[r²SCAN+rVV10] a free-standing (110) film of 8 cation layers cut from cubic (Fm-3m) ZrO2, bare (remark: not checked against measurements; the film left that phase as it relaxed, and what it became depends on the search): ECoN in cation layer 1 from the surface (mean of both sides) = 5.7, ECoN in cation layer 2 from the surface (mean of both sides) = 6.7, ECoN in cation layer 3 from the surface (mean of both sides) = 6.3, ECoN in cation layer 4 from the surface (mean of both sides) = 6.9
[PBEsol + a Boltzmann size-effect model] θ-CuAl2 [I4/mcm, no. 140], grain-boundary-free, perfectly rough surfaces (p = 0), orientationally averaged (remark: not checked against measurements; its bulk resistivity comes from a calculation that missed its lab check): electrical resistivity at T = 295 K for a square cross-section interconnect line with 5 nm width = 20.1 μΩ·cm, electrical resistivity at T = 295 K for a square cross-section interconnect line with 10 nm width = 12.6 μΩ·cm, electrical resistivity at T = 295 K for a square cross-section interconnect line with 20 nm width = 8.71 μΩ·cm, electrical resistivity at T = 295 K for a square cross-section interconnect line with 50 nm width = 6.40 μΩ·cm
[CCSD(T)//ωB97X-D3(BJ)] gaseous Rh(NH3), name: amminerhodium (remark: not checked against measurements; spin-contaminated; more diffuse functions might bind the anion more; the ion is at best metastable; a dipole-bound anion wouldn't show in this basis): electron affinity E(optimized neutral) − E(optimized anion) = 0.36 eV
[PBEsol ΔSCF on r²SCAN+rVV10 geometries] β-Si3N4(0001) surface with 6.0 NH2 and 6.0 NH groups per nm², N atom (in C6H23HfN6Ti; bonded to 2 C and Ti; one of 3 alike) of the adsorbed product of the step Hf-N-H* + Ti(NMe2)4 → Hf-N-Ti(NMe2)3* + HNMe2 (earlier: HfCl4 binds at N-H and loses Cl as HCl, then NH3 replaces the grafted group's Cl with NH2, releasing HCl (three times)), surface concentration Γ = 0.67 nm⁻² (remark: not checked against measurements; the product may have lower forms): N 1s binding energy minus that of N bonded to 2 C and Ti in gas-phase Ti(NMe2)4 = -1.83 eV
[optB88-vdW//rev-vdW-DF2] the reaction CH3N(CH3)NH* → N(CH3)2* + NH* on N-terminated ε-TaN(10-11) (remark: the same calculation in rev-vdW-DF2 missed its lab check): reaction barrier measured from the adsorbed reactant = 0.23 eV
[harmonic transition-state theory on RPBE//rev-vdW-DF2] fragmentation of adsorbed SiCl2CH3 into CH3 and SiCl2 adspecies on Si-terminated TiSi2(111), Strukturbericht C54: log10(k_f/s⁻¹) at 200 °C = 4.3, log10(k_f/s⁻¹) at 300 °C = 5.7, log10(k_f/s⁻¹) at 400 °C = 6.7, log₁₀(k_−1/s⁻¹), reverse step, per site with θ = 1 for each reacting adsorbate, T = 300 °C = 8.4
[optB88-vdW//rev-vdW-DF2] Al(Me-amd)(C2H5)2 on the Al/Sc-terminated Al3Sc(111) surface, Me-amd: N,N'-dimethylacetamidinate (remark: the same calculation in rev-vdW-DF2 missed its lab check on binding energies): harmonic Gibbs free energy of adsorption at 10 Pa and 200 °C = 0.16 eV, harmonic Gibbs free energy of adsorption at 10 Pa and 300 °C = 0.50 eV, harmonic Gibbs free energy of adsorption at 10 Pa and 400 °C = 0.85 eV
[RPBE ΔSCF on r²SCAN+rVV10 geometries] Ru(0001) with one hcp-bound O atom per four top-layer Ru atoms (2×2 periodicity), Ga atom (bonded to 3 C, and to O of the surface) of intact adsorbed GaEt3, surface concentration Γ = 0.99 nm⁻² (remark: its lab check passed, but had no case like this; its calibration, in a metal, may not carry over; at best metastable, as a reacted form is lower): gallium 2p3/2 electron binding energy below the Fermi level after calibration against a single experimental peak = 1115.90 eV
[scalar-relativistic PBE0] Ni–Pt pair (neutral atoms, isolated), lowest electronic state found, head-on collision, vs. center-of-mass energy (remark: not checked against measurements): minimum approach distance at an energy of 300 eV = 0.868 angstrom, minimum approach distance at an energy of 1000 eV = 0.654 angstrom, minimum approach distance at an energy of 3000 eV = 0.480 angstrom
[optB88-vdW//rev-vdW-DF2] Al(CH3)3Cl(ads) → Al(CH3)3(ads) + Cl(ads) on the Mo(111) surface (remark: this method puts whole depositions too far uphill): reaction energy relative to isolated adsorbed species, without coadsorbate interactions = -1.48 eV
[r²SCAN+rVV10] SiH3Cl adsorbed on bare RuAl(110), coverage 1.00 per nm², intact (remark: this method missed its lab check; at best metastable, as a reacted form is lower in r2SCAN+rVV10): binding energy to the surface (negative if bound) = -0.61 eV
[harmonic transition-state theory on optB88-vdW//rev-vdW-DF2] decomposition of surface-bound CH3C(O)CC(CH3)O to CH3C(C)O* and CH3CO* on Ru/Si-terminated CsCl-type RuSi (110) (remark: the same calculation in rev-vdW-DF2 missed its lab check on barriers): log10(k_f/s⁻¹) at 200 °C = 0.3, log10(k_f/s⁻¹) at 300 °C = 2.4, log10(k_f/s⁻¹) at 400 °C = 3.8, log₁₀(k_−1/s⁻¹), reverse step, per site with θ = 1 for each reacting adsorbate, T = 300 °C = 6.8